{"formula": "PdNi3Si2", "sg": "P4mm", "xc": "r2SCAN meta-GGA", "density of electronic states g(E) within roughly 0.2 eV on either side of the Fermi level [states/eV per atom]": 0.147, "unscreened plasma energy averaged over polarisation directions [eV]": 3.527, "basal-plane Drude plasma energy ħω_p [eV]": 3.661, "intraband plasma frequency ωp (E ∥ c) [eV]": 3.241, "orientation-averaged ρλ product [10⁻¹⁶ Ω m²]": 25.24, "ρλ figure of merit for basal-plane transport [10⁻¹⁶ Ω m²]": 22.98}
{"formula": "strontium cadmium oxide Sr2CdO3", "sg": "Immm, #71", "xc": "evGW0@PBEsol", "calculated smallest direct gap [eV]": 3.481}
{"formula": "sodium thorium phosphide Na2ThP2", "sg": "P-3m1, #164", "case": "+4.5% uniaxial strain along [0001]", "xc": "r2SCAN meta-GGA", "unit-cell parameter a [angstrom]": 4.353, "c lattice constant [angstrom]": 7.710, "density ρ [g/cm³]": 4.462, "mean nearest-neighbour distance [angstrom]": 2.861, "shortest center-to-vertex distance in the P coordination polyhedron [angstrom]": 2.836, "maximum first-shell P–neighbour separation r_max [angstrom]": 3.279}
{"formula": "Nb6Mn4CoPd intermetallic", "sg": "I4/mmm, #139", "xc": "GGA-PBEsol", "remark": "without LO-TO splitting", "top zone-centre optical mode [cm⁻¹]": 287}
{"formula": "ordered Hf0.5Ti0.5Ag2Al", "sg": "P-6m2, #187", "xc": "PET-OMat-S (machine-learned potential)", "C44 [GPa]": 43.37, "νH": 0.327, "polycrystalline longitudinal sound velocity [km s⁻¹]": 4.496, "transverse elastic wave velocity in the polycrystal [km s⁻¹]": 2.280, "θD^el [K]": 290.0}
{"formula": "SrCoO6Cl", "sg": "P312, #149", "xc": "GGA-PBEsol", "θD^el [K]": 539.3}
{"formula": "Zr4C3N", "sg": "Pm-3m, #221", "xc": "r2SCAN meta-GGA", "V/N [Å^3/atom]": 12.8}
{"formula": "double perovskite Cs2NaYI6", "sg": "Fm-3m", "xc": "HSE06 hybrid DFT", "density ρ [g/cm³]": 4.045, "mean nearest-neighbour distance [angstrom]": 3.292, "unit-cell parameter a [angstrom]": 12.32, "average I-site bond length (2 nearest neighbors) [angstrom]": 3.080}